DFT-r2SCAN gives orthorhombic VNi (Pmma) a spin polarization near the Fermi level of 2.73 % and a maximum atom-resolved spin moment of 0.511 Bohr magnetons.
vdW-DF3-opt1 gives a N-for-C substitution (NC) in hexagonal TiCrC₂ (P6₃/mmc) (1/16 substitution) a mean density of states in a window of roughly ±0.4 eV centred on E_F of 0.275 states/eV per atom.
r²SCAN+rVV10 gives a neutral Zn-on-Ni antisite in NiZnAs (P4/nmm) (24-atom cell, from the pure elements) a defect formation energy of 0.94 eV.
DFT-r2SCAN gives orthorhombic GaAl₇Sb₂As₆ (Pmm2) a m_h* (harmonic average over directions) of 0.240 m₀ and an E_mix (ref. GaAl₇As₈ and GaAl₇Sb₈, both Pmm2) of 41.03 meV/atom.
MACE-MPA-0 (machine-learned potential) predicts that a (1 1 0)-oriented surface of orthorhombic Zr₂Ru₃PdSi₃ (Amm2) (5.3 Å thick film) has a specific surface energy of 2.09 J m⁻².
WC predicts that a neutral F-site vacancy (VF) (site 3 of 3) in monoclinic TiGaF₅ (C2/c) (supercell of 28 atoms) has a computed largest energy gap near the Fermi level of 1.753 eV and a computed electronic gap between occupied and empty levels of 0.021 eV.
TASK predicts that AlIn2As3 (Cmc21) has an effective mass of electrons of 0.10 m₀.
DFT-HSE06 predicts that the (100) surface of FeAsSe (P21/c) (10.7 Å film) has an E_vac − E_VBM of 5.42 eV.
DFT-r2SCAN gives a (1 0 0)-oriented surface of monoclinic Zr₂Pt₂Ga (C2/c) (8.8 Å thick film) a mean nearest-neighbour (NN) spacing of 2.596 angstrom, a film thickness measured between the outermost atomic centers of 6.980 angstrom and a smallest interatomic separation of 2.520 angstrom.
DFT-r2SCAN gives a (11-20)-oriented surface of trigonal HgSbAs (P3m1) (21.8 Å thick film) a mean density of states in a window of roughly ±0.2 eV centred on E_F of 0.183 states/eV per atom.
SCAN+rVV10 gives an In-for-Hf substitution (InHf) in monoclinic Sr₂HfPtO₆ (C2/m) (1/4 substitution) a computed largest energy gap near the Fermi level of 1.809 eV and a computed electronic gap between occupied and empty levels of 0.000 eV.
DFT-PBEsol predicts that a (1 1 0)-oriented surface of tetragonal Fe₈Ir (I4/mmm) (12.1 Å thick film) has a specific surface energy of 2.97 J m⁻².
DFT-HSE06 gives a (1 0 0)-oriented surface of tetragonal SrPdMnGe₂ (I-4m2) (8.5 Å thick film) a magnetization M of 0.68 μ_B/atom.
DFT-r2SCAN predicts that a Sb-for-Fe substitution (SbFe) in tetragonal K₂FeGeTe₄ (I-42m) (1/4 substitution) has a length of lattice vector a of 8.606 angstrom, a lattice parameter c of 7.182 angstrom, an average distance from the dopant site to its 4 nearest neighbors of 2.963 angstrom and a relative change in mean atomic volume of 1.065 %.
DFT-HSE06 predicts that tetragonal LiAl₂In₃S₄Se₄ (P-4) has a cell volume per atom of 25.2 Å3/atom.
HSE12 predicts that a neutral Au-site vacancy (VAu) (next to 6 In and 3 Sc) in hexagonal ScAuIn (P-62m) (supercell of 27 atoms) has a mean density of states in a window of roughly ±0.4 eV centred on E_F of 0.259 states/eV per atom.
r²SCAN+SOC predicts that a (0 0 1)-oriented surface of tetragonal Au₄Al (I4/m) (9.5 Å thick film) has a computed bandgap energy of 0.00 eV. As measured, bulk Au4Al (P213) has a band gap of 0 eV (a metal, no gap).
DFT-PBEsol predicts that a neutral Pt vacancy in Ba2PtSi (R3m) (28-atom cell, from the pure elements) has a defect formation energy of 2.47 eV.
DFT-PBEsol gives Au substituting for Ag (3-fold site) in Ag2BiO3 (Pnn2) (1 in 8) a length of lattice vector a of 6.090 angstrom, a lattice constant b of 6.275 angstrom, a lattice parameter c of 9.498 angstrom, an average distance from the dopant site to its 3 nearest neighbors of 2.293 angstrom and a relative change in mean atomic volume of 0.756 %.
DFT-PBEsol predicts that a neutral Pd-site vacancy (VPd) in tetragonal PtPdCu₆ (P4/mmm) (32-atom supercell, elemental reference states) has a defect formation energy of 1.95 eV.
DFT-r2SCAN gives neutral Au on the In site (AuIn) in monoclinic Au₄In (C2/m) (supercell of 30 atoms, under gold-rich conditions) a defect formation energy of 0.07 eV.
SOGGA gives a (10-10)-oriented surface of hexagonal Hf₆Si₂P (P-62m) (12.4 Å thick film) a workfunction of 3.90 eV.
DFT-r2SCAN gives a (1 0 0)-oriented surface of orthorhombic Hg₂ZnO₃ (Cmc2₁) (5.3 Å thick film) a computed minimum direct band gap of 2.150 eV.
DFT (LDA) predicts that a La-for-Ti substitution (LaTi) in MoSi2-type Ti₂Pd (I4/mmm) (La doping level: 25%) has a mean density of states in a window of roughly ±0.4 eV centred on E_F of 1.109 states/eV per atom.